## borophosphosilicate glass with a 3:2:14 molar ratio of boron to phosphorus to silicon (model composition Si$_{28}$B$_{6}$P$_{4}$O$_{75}$), reaction Si-O + H2 → Si-H + H-O of one molecule with one Si-O bond, at one 1.6 Å bond picked for a low transition state, with the attacked Si bonded to 4 O, and the leaving O to 2 Si at an angle of 149° to the bond
r²SCAN+rVV10 results
remark: the glass is a bond-switching model
computed supercell bandgap at the Γ point prior to insertion of the molecule: 5.61 eV
computed reactant-state energy gap of the cell at the Gamma point (molecule alongside): 5.65 eV
computed Γ-point band gap of the product supercell: 5.62 eV

## (101)-oriented α-cristobalite SiO$_{2}$ with 4.9 single surface silanol groups per square nanometer, etch step (*O)3Sn(OH) + HF(g) → (*O)3SnF + H2O(g) (HF replacing OH; Sn in place of the reacting Si atom), 1.63 nm² cell
RPBE//r²SCAN+rVV10 results
remark: r2SCAN+rVV10 missed its lab check on barriers; a higher saddle may lie on the way; the saddle covers only a later part of the step; the saddle covers only part of the step
reverse activation energy relative to the adsorbed products: 0.22 eV

## amorphous-phase TeO$_{2}$
HSE06 on r²SCAN+rVV10 cells results
remark: a learned potential made the glass
computed tail-to-tail band gap: 3.91 eV

## amorphous In-Ga oxide (In:Ga = 1:2), O atom (bonded to 3 Ga; 2.81 Å from the defect) at an O vacancy holding two H (charge 0; as two H on metals; the missing O was bonded to 1 In and 2 Ga; nearest metals Ga at 1.9 Å, In at 2.4 Å, In at 3.1 Å, Ga at 3.3 Å and Ga at 3.4 Å)
r2SCAN results
remark: such values missed their lab check; a learned potential made the glass; includes a lasting rearrangement of the glass
NQCC C_Q for ¹⁷O: 6.21 MHz
electric field gradient asymmetry parameter: 0.24